Simulation summary

Crystal  Symmetry  Case  observed  Functional  Result
C₆H₁₄P₄O₄Te₂  P1̄, triclinic  -  -  r2SCAN+D3(BJ)  density 2.164 g/cm³; mean distance to the nearest neighbour 1.357 Å; lattice constant a 5.921 Å; lattice constant b 7.592 Å; lattice constant c 10.07 Å; mean distance from the P site to its 2 nearest neighbours 1.414 Å
PbSnO₃  Pnma, orthorhombic  6 GPa  PbSnO3 (phase not stated) at ambient pressure: density = 8.1 g/cm³  r2SCAN  density 9.514 g/cm³; mean distance to the nearest neighbour 2.137 Å; shortest distance from Pb to another atom 2.516 Å
K₂Al₂O₂TeS  Pmm2, orthorhombic  -  -  r2SCAN  density 3.022 g/cm³; mean distance to the nearest neighbour 2.198 Å; lattice constant a 3.271 Å; lattice constant b 4.000 Å; lattice constant c 13.60 Å; mean distance from the Al site to its 2 nearest neighbours 1.830 Å
La₂PdAgO₆  R3̄, rhombohedral  -  -  r2SCAN  density 7.344 g/cm³; mean distance to the nearest neighbour 2.107 Å; lattice constant a 5.870 Å; lattice constant c 13.37 Å; mean distance from the Ag site to its 6 nearest neighbours 2.194 Å
Cs₂LuScS₄  R3̄m, rhombohedral  -  -  HSE06  density 4.734 g/cm³; mean distance to the nearest neighbour 2.870 Å; lattice constant a 3.950 Å; lattice constant c 47.82 Å; mean distance from the S site to its 3 nearest neighbours 2.679 Å
LaCoNb₂O₇Br  P4/mmm, tetragonal  -  -  r2SCAN  density 5.348 g/cm³; mean distance to the nearest neighbour 2.054 Å; lattice constant a 3.888 Å; lattice constant c 11.83 Å; mean distance from the Co site to its 2 nearest neighbours 1.875 Å
MgTaPtAu  P4/nmm, tetragonal  -  -  r2SCAN  density 14.84 g/cm³; mean distance to the nearest neighbour 2.775 Å
Cs₂CaSnO₄  P1, triclinic  -  -  HSE06  density 5.774 g/cm³; mean distance to the nearest neighbour 2.336 Å; lattice constant a 6.888 Å; lattice constant b 7.873 Å; lattice constant c 9.189 Å
Mg4HgO5  I4/m  -  -  PBEsol  density 5.967 g/cm³; mean distance to the nearest neighbour 2.065 Å; lattice constant a 6.971 Å; lattice constant c 4.326 Å; mean distance from the Mg site to its 6 nearest neighbours 2.164 Å
AlPbSb  P3̄m1, trigonal  -  -  r2SCAN  density 5.817 g/cm³; mean distance to the nearest neighbour 2.751 Å; lattice constant a 4.529 Å; lattice constant c 11.44 Å; mean distance from the Pb site to its 4 nearest neighbours 2.914 Å
Cu₂CdHfSe₄  Aem2, orthorhombic  -  -  r2SCAN  density 6.228 g/cm³; mean distance to the nearest neighbour 2.440 Å; lattice constant a 8.112 Å; lattice constant b 8.329 Å; lattice constant c 11.58 Å
Sn2VTe4  P-1  -  -  PBEsol  density 6.691 g/cm³; mean distance to the nearest neighbour 2.807 Å; lattice constant a 4.172 Å; lattice constant b 7.005 Å; lattice constant c 7.637 Å; mean distance from the Sn site to its 6 nearest neighbours 3.131 Å
HfV₂N₂  Immm, orthorhombic  -  -  r2SCAN  density 8.899 g/cm³; mean distance to the nearest neighbour 2.021 Å; lattice constant a 3.022 Å; lattice constant b 3.893 Å; lattice constant c 9.782 Å; mean distance from the V site to its 4 nearest neighbours 2.002 Å
ZrWO₄  I4₁/amd, tetragonal  -  -  PBEsol  density 9.143 g/cm³; mean distance to the nearest neighbour 2.130 Å; lattice constant a 4.945 Å; lattice constant c 10.07 Å; mean distance from the Zr site to its 8 nearest neighbours 2.193 Å
Cd₆Cu  R3̄, rhombohedral  -  -  r2SCAN  density 8.488 g/cm³; mean distance to the nearest neighbour 2.849 Å; lattice constant a 7.617 Å; lattice constant c 8.621 Å; mean distance from the Cd site to its 12 nearest neighbours 3.121 Å
BaPbZn₂O₂S₂  P3m1, trigonal  -  -  rev-vdW-DF2  density 5.810 g/cm³; mean distance to the nearest neighbour 2.182 Å; lattice constant a 3.942 Å; lattice constant c 12.14 Å